DFT results

wurtzite GaN co-doped with Zn on 2.08% of cation sites and O on 2.08% of anion sites, cell and ions relaxed to zero stress, one Ga₄₇ZnN₄₇O SQS cell, single ferroelectric domain; r2SCAN+rVV10; clamped-ion piezoelectric constant e33: -0.86 C/m2; internal-strain contribution to the piezoelectric constant e33: 1.66 C/m2; C33 at fixed internal atomic coordinates: 462 GPa
Zn-Si co-doped wurtzite AlN with 8.33% Zn and 8.33% Si on the cation sites, (0001) film, 0% biaxial strain, one Al₄₀Zn₄Si₄N₄₈ SQS, single-domain; r2SCAN+rVV10; clamped-ion piezoelectric constant e33: -0.48 C/m2; internal-strain contribution to the piezoelectric constant e33: 1.88 C/m2; C33 at fixed internal atomic coordinates: 483 GPa
polar orthorhombic (Pca21) Hf₀.₅Zr₀.₅O₂ with Nb on 12.5% of the cation sites and N on 6.25% of the anion sites, σ = 0, Hf₁₄Zr₁₄Nb₄O₆₀N₄ SQS (one configuration), monodomain, direction 1 = longest axis, direction 3 = +P defined from the fluorite structure; r2SCAN+rVV10; clamped-ion piezoelectric constant e33: 0.64 C/m2; internal-strain contribution to the piezoelectric constant e33: -2.03 C/m2; C33 at fixed internal atomic coordinates: 447 GPa
wurtzite AlN with Sr on 4.17% of the cation sites and Hf on 4.17% of the cation sites, stress-free, one quasi-random Al44Sr2Hf2N48 cell, single domain; r2SCAN+rVV10; clamped-ion piezoelectric constant e33: -0.46 C/m2; internal-strain contribution to the piezoelectric constant e33: 2.15 C/m2; C33 at fixed internal atomic coordinates: 439 GPa
Mg-doped polar orthorhombic ZrO₂ (Pca2₁) with Mg on 3.12% of cation sites and charge-compensating vacancies on 1.56% of O sites, film orientation (111), biaxial strain +1%, alloy model: one Zr₃₁MgO₆₃ SQS, domain state: single, tensor axes: 1 = long axis, 3 = P direction from the fluorite reference; r2SCAN+rVV10; clamped-ion piezoelectric constant e33: 0.61 C/m2; internal-strain contribution to the piezoelectric constant e33: -1.98 C/m2; C33 at fixed internal atomic coordinates: 410 GPa
cation-deficient wurtzite Al₀.₇₅Sc₀.₂₅N with 2.08% of cation sites vacant to compensate Si on 6.25% of cation sites, (0001) film, +3% biaxial strain, one Al₃₂Sc₁₂Si₃N₄₈ SQS, single-domain; r2SCAN+rVV10 (remark: functionals disagree widely); clamped-ion piezoelectric constant e33: -0.29 C/m2; internal-strain contribution to the piezoelectric constant e33: 3.63 C/m2
orthorhombic Pca2₁ Hf₀.₅Zr₀.₅O₂, film orientation (101), biaxial strain 0%, alloy model: one Hf₁₆Zr₁₆O₆₄ SQS, domain state: single, tensor axes: 1 = long axis, 3 = P direction from the fluorite reference; r2SCAN+rVV10; clamped-ion piezoelectric constant e33: 0.64 C/m2; internal-strain contribution to the piezoelectric constant e33: -2.16 C/m2; C33 at fixed internal atomic coordinates: 439 GPa
GaN in the B4 (wurtzite) structure, (0001) film with ε_xx = ε_yy = +1% in the film plane, single domain; r2SCAN+rVV10; clamped-ion piezoelectric constant e33: -0.83 C/m2; internal-strain contribution to the piezoelectric constant e33: 1.73 C/m2; C33 at fixed internal atomic coordinates: 449 GPa
Ca-Ti co-doped wurtzite GaN with 8.33% Ca and 8.33% Ti on the cation sites, cell and ions relaxed to zero stress, one Ga₄₀Ca₄Ti₄N₄₈ SQS cell, single ferroelectric domain; r2SCAN+rVV10; clamped-ion piezoelectric constant e33: -0.88 C/m2; internal-strain contribution to the piezoelectric constant e33: 2.03 C/m2; C33 at fixed internal atomic coordinates: 408 GPa
wurtzite AlN with Zn on 16.7% of the cation sites and Si on 16.7% of the cation sites, (0001) film at 0% biaxial strain, one quasi-random Al32Zn8Si8N48 cell, single domain; r2SCAN+rVV10; clamped-ion piezoelectric constant e33: -0.56 C/m2; internal-strain contribution to the piezoelectric constant e33: 1.75 C/m2; C33 at fixed internal atomic coordinates: 492 GPa
polar orthorhombic (Pca21) ZrO2 with Ce on 12.5% of the cation sites, with the dopants filling adjacent cation planes in turn, normal to the polar phase's c axis, stress-free, Zr28Ce4O64 cell, single domain, axis 1 the long one and 3 along the polarization as counted from fluorite; r2SCAN+rVV10; clamped-ion piezoelectric constant e33: 0.65 C/m2; internal-strain contribution to the piezoelectric constant e33: -2.51 C/m2; C33 at fixed internal atomic coordinates: 414 GPa
polar orthorhombic (Pca21) Hf0.5Zr0.5O2 with Gd on 6.25% of the cation sites and compensating vacancies on 1.56% of the O sites, (001) film at 0% biaxial strain, one quasi-random Hf15Zr15Gd2O63 cell, single domain, axis 1 the long one and 3 along the polarization as counted from fluorite; r2SCAN+rVV10; clamped-ion piezoelectric constant e33: 0.60 C/m2; internal-strain contribution to the piezoelectric constant e33: -2.11 C/m2; C33 at fixed internal atomic coordinates: 428 GPa
wurtzite Ga0.75Sc0.25N with O on 6.25% of the anion sites and compensating vacancies on 2.08% of the cation sites, stress-free, one quasi-random Ga35Sc12N45O3 cell, single domain; r2SCAN+rVV10; clamped-ion piezoelectric constant e33: -0.87 C/m2; internal-strain contribution to the piezoelectric constant e33: 2.40 C/m2; C33 at fixed internal atomic coordinates: 369 GPa
wurtzite-structure Al₀.₈₃Sc₀.₁₇N with 33.3% of its cation sites occupied by Ga, cell and ions relaxed to zero stress, one Al₂₄Ga₁₆Sc₈N₄₈ SQS cell, single ferroelectric domain; r2SCAN+rVV10; clamped-ion piezoelectric constant e33: -0.67 C/m2; internal-strain contribution to the piezoelectric constant e33: 2.24 C/m2; C33 at fixed internal atomic coordinates: 417 GPa
wurtzite-structure BeO with 4.17% of its cation sites occupied by Zn, cell and ions relaxed to zero stress, one Be₄₆Zn₂O₄₈ SQS cell, single ferroelectric domain; r2SCAN+rVV10; clamped-ion piezoelectric constant e33: -0.59 C/m2; internal-strain contribution to the piezoelectric constant e33: 0.93 C/m2; C33 at fixed internal atomic coordinates: 514 GPa